Calculated properties

Calculations on monoclinic Co₃Si₂Ge₂ in #8 with LDA (remark: doubtful: it includes the strain energy of another functional's geometry) yield a mixing energy relative to Co₃Ge₄ and Co₃Si₄ in the C2/m structure of 13.33 meV/atom.